Calculated properties

Q: What does r²SCAN+rVV10 give for SrCa2AsCl3 in P4/mmm?
A: The mean net atomic charge of Sr from Bader analysis is 1.51 e, the mean net atomic charge of Ca from Bader analysis is 1.53 e, the mean net atomic charge of As from Bader analysis is -2.01 e and the mean net atomic charge of Cl from Bader analysis is -0.85 e.

Q: What does r²SCAN give for La2Cu3Zn2 in Cmcm?
A: The mean net atomic charge of La from Bader analysis is 1.37 e, the mean net atomic charge of Cu from Bader analysis is -0.73 e and the mean net atomic charge of Zn from Bader analysis is -0.28 e.

Task: estimate the r²SCAN result for Sc2Hf6Zr in C2/m.
Answer: mean net atomic charge of Sc from Bader analysis 1.11 e, mean net atomic charge of Hf from Bader analysis -0.37 e and mean net atomic charge of Zr from Bader analysis -0.01 e

Q: What does r²SCAN give for La2Co3Sn in R-3m?
A: The mean net atomic charge of La from Bader analysis is 1.16 e, the mean net atomic charge of Co from Bader analysis is -0.50 e and the mean net atomic charge of Sn from Bader analysis is -0.83 e.

Task: estimate the r²SCAN result for potassium hypophosphite (KH2PO2) in C2/c, monoclinic.
Answer: mean net atomic charge of K from Bader analysis 0.88 e, mean net atomic charge of H from Bader analysis -0.60 e, mean net atomic charge of P from Bader analysis 3.43 e and mean net atomic charge of O from Bader analysis -1.56 e

Q: What does r²SCAN give for TlPtF6 in R-3?
A: The mean net atomic charge of Tl from Bader analysis is 1.47 e, the mean net atomic charge of Pt from Bader analysis is 2.03 e and the mean net atomic charge of F from Bader analysis is -0.58 e.

Task: estimate the r²SCAN result for MnIrZn2 in Fm-3m, cubic.
Answer: mean net atomic charge of Mn from Bader analysis 0.76 e, mean net atomic charge of Ir from Bader analysis -1.29 e and mean net atomic charge of Zn from Bader analysis 0.27 e

Task: estimate the r²SCAN+rVV10 result for Cs4AgAuP2 in C2/m, monoclinic.
Answer: mean net atomic charge of Cs from Bader analysis 0.70 e, mean net atomic charge of Ag from Bader analysis -0.15 e, mean net atomic charge of Au from Bader analysis -0.53 e and mean net atomic charge of P from Bader analysis -1.07 e